Calculated properties

r2SCAN predicts that K2Hg2O2(O2) [Cmmm] has a net spin moment of 0.00 μB/atom.
r2SCAN predicts that Sr3LaScN4 [C2/c] has a net spin moment of 0.00 μB/atom.
r²SCAN+rVV10 gives MoSiO5 [Pnma] a theoretical direct band gap of 2.64 eV.
r2SCAN predicts that Co3C2 [Immm] has a net spin moment of 0.00 μB/atom.